{"compound": "O4TiV", "space_group": "#109", "method": "rSCAN", "remark": "doubtful: it includes the strain energy of another functional's geometry", "energy relative to the composition-weighted average of VO2 and TiO2 in their Pnnm forms [meV per atom]": 23.19}